Q: What does evGW@r²SCAN give for KTaF6 (potassium hexafluorotantalate(V)) (space group R-3m, No. 166) (in the TlTaF6 lattice)?
A: The calculated minimum direct energy gap is 12.60 eV.

Task: estimate the DD-RSH-CAM+SOC result for MgZr2O5 (space group Cmcm).
Answer: calculated minimum direct energy gap 7.945 eV